{"formula": "Y2PBrCl2", "sg": "Pmmm", "xc": "DFT (r2SCAN)", "remark": "doubtful: it includes the strain energy of another functional's geometry", "mixing energy relative to Y2PCl3 and Y2PBr3 in the P4/mmm structure [meV per atom]": 1.403}